Cs$_{3}$Ho$_{2}$Br$_{9}$ [R$\bar{3}$c] was studied in r2SCAN and r2SCAN+rVV10, where its ε$_{∞}$ equals 3.13, its ionic part of the relative permittivity equals 3.66, its refractive index n equals 1.77, its optical birefringence equals 0.004, its below-bandgap Fresnel reflectance equals 0.077 and its electronic part of the polarisability (α$_{el}$) equals 49.6 Å³ per formula unit. Within r2SCAN, KNa$_{2}$CuO$_{2}$ [I4mm] is found to have an ε$_{∞}$ of 3.15, an ionic part of the relative permittivity of 5.03, a refractive index n of 1.77, an optical birefringence of 0.018, a below-bandgap Fresnel reflectance of 0.078 and an electronic part of the polarisability (α$_{el}$) of 10.0 Å³ per formula unit.